Crystal; Symmetry; Case; Functional; Result
Ti2Si; I4/mcm; (201) surface; DFT (LDA); E_vac − EF 3.96 eV
Fe2Co2Al; R-3m; (01-15) surface; DFT-r2SCAN; "DFT-r2SCAN adsorption energy of atomic hydrogen -0.722 eV; r²SCAN adsorption energy of CO -1.89 eV; r2SCAN adsorption energy of H relative to that of CO 1.17 eV"
Bi2SbTe3; P-3m1; -; r²SCAN+rVV10; bulk modulus B 32 GPa
CuZn18W17N36; P3m1; -; DFT-r2SCAN; "modulus of rigidity 108 GPa; E 285 GPa"